Calculated properties

formula & symmetry & method & enthalpy of formation [eV atom⁻¹] \\
\hline
orthorhombic WVCSi & Pmm2 & DFT-PBEsol & -0.1 \\